Compound & Symmetry & Functional & Electron effective mass [electron masses] \\
\hline
MgSiO3 (magnesium metasilicate) & #12 & DFT-PBE & 0.42 \\